{"formula": "rock-salt yttrium mononitride", "xc": "r2SCAN", "mean Bader effective charge QB of Y [e]": 1.97, "mean Bader effective charge QB of N [e]": -1.97}
{"formula": "SnMgPb2S5", "sg": "Cmc21, no. 36", "xc": "r2SCAN+rVV10", "mean Bader effective charge QB of Pb [e]": 1.09, "mean Bader effective charge QB of Mg [e]": 1.70, "mean Bader effective charge QB of Sn [e]": 1.56, "mean Bader effective charge QB of S [e]": -1.09}
{"formula": "MnFe(PO4)2", "sg": "P21/m", "xc": "r2SCAN+U", "mean Bader effective charge QB of Mn [e]": 1.94, "mean Bader effective charge QB of Fe [e]": 2.03, "mean Bader effective charge QB of P [e]": 3.88, "mean Bader effective charge QB of O [e]": -1.47}
{"formula": "Al6Pd5Ni", "sg": "Immm, no. 71", "xc": "r2SCAN", "mean Bader effective charge QB of Ni [e]": -1.51, "mean Bader effective charge QB of Pd [e]": -1.86, "mean Bader effective charge QB of Al [e]": 1.80}